Compound	Space group	System	Method	Computed E_gap [eV]
CdI2-type nickel(IV) oxide	-	-	HSE06+D3	2.66
TlErS2	P6_3/mmc	-	HISS	0.00
MoSeTe	-	sheet	rSCAN	1.31
ZnInGaSe3Te	P1	P1 atomic arrangement with 50% mixed pairs	HSE06	1.67
PdCoSn6	R-3	-	HSE12	0.00
BaAlAsPO8	P3m1	sheared by +1.8% between the [1-100] and [0001] axes	HSE06	0.00
Hf6CoGa2	P-62m	4 GPa	LDA	0.00
Mg3MoN3	Cmcm	+0.8% (001) biaxial strain	r²SCAN-L	0.00
Mn5Co	Amm2	-	LDA	0.00
Pt2NbGe2	I4/mmm	-	HSE06	0.00
In3AsS3	Cm	-	SCAN0	2.01
InAlS2Se	Cmc2_1	+3% (010) biaxial strain	r2SCAN	1.79
CsScS2	P6_3/mmc	-	HSE06	2.69
PtAu3Pd3Al	C2/c	-	PBEsol	0.00
Cu2HgSnS2Se2	Ama2	-	LDA	0.00
PtAl5	P-3m1	-	MS0	0.00
MoCu5	Cmmm	-	BEEF-vdW	0.00
In5GaAs3Sb3	Pmm2	-0.75% biaxial strain in the (100) plane	PBEsol+D3	0.00
9R-barium ruthenium trioxide	R-3m	-	TASK	0.00
MgMnSe2	P-4m2	-	PBEsol+DMFT	2.65
Co2NiGa	P4/mmm	-	HSE06	0.00
VSn4Se10	P-3m1	-	BEEF-vdW	0.00
HfTa2SiC4	P3m1	lattice parameters set to HfTi2SiC4 values	HSE06	0.00
Fe2Al3	P-3m1	lattice parameters set to Fe2Ga3 values	HSE06	0.00